Calculated properties

formula, space group, case, method, net spin moment of the cell [μB], largest spin moment on one atom [μB]
CsClF6, R-3m, "S substituting for Cl, 1 in 4", PBEsol, 1, 0.099
Li2CuAsS4, I-42m, "Cl substituting for S, 1 in 20", LDA+U, 1, 0.215
GeAs2Te4, "R-3m, rhombohedral", "Fe-on-Ge substitution, 25% Fe", TM, 3.999, 3.077
Y2MnSnO6, R3, "neutral H interstitial, 40-atom cell", PBEsol, 19, 4.141